Computed values

triclinic C₁₁H₁₁FN₂OS (P1̄); r2SCAN+rVV10; oxygen electric field gradient (V_zz): -15.8 ×10²¹ V/m²; O quadrupolar asymmetry parameter η_Q: 0.02; abs(C_Q) for O: 9.81 MHz; highest ν_NQR(O): 2.94 MHz; sulfur electric field gradient (V_zz): 21.3 ×10²¹ V/m²; S quadrupolar asymmetry parameter η_Q: 0.67
tetragonal Ca₃Sn₂ (P4₃2₁2); r2SCAN; tin electric field gradient (V_zz): 16.7 ×10²¹ V/m²; Sn quadrupolar asymmetry parameter η_Q: 0.19
orthorhombic C₅H₄ClN₃O₂ (Pnma); r2SCAN+rVV10; chlorine electric field gradient (V_zz): 34.1 ×10²¹ V/m²; Cl quadrupolar asymmetry parameter η_Q: 0.16; abs(C_Q) for Cl: 67.4 MHz; highest ν_NQR(Cl): 33.9 MHz
rhombohedral LaGdO₂ (R3̄m); r2SCAN; lanthanum electric field gradient (V_zz): -8.24 ×10²¹ V/m²; La quadrupolar asymmetry parameter η_Q: 0.00; abs(C_Q) for La: 41.0 MHz; highest ν_NQR(La): 8.80 MHz; gadolinium electric field gradient (V_zz): 8.84 ×10²¹ V/m²; Gd quadrupolar asymmetry parameter η_Q: 0.02